formula; symmetry; system; method; result
InGa7P8; #38; Se_{P} (site 3 of 4), 1 in 16; r²SCAN+D4; substitution energy 0.9 eV
Ta7Ir6; #166; -; HSE06 hybrid DFT; density of states within about 0.4 eV of the Fermi level 0.660 states/eV per atom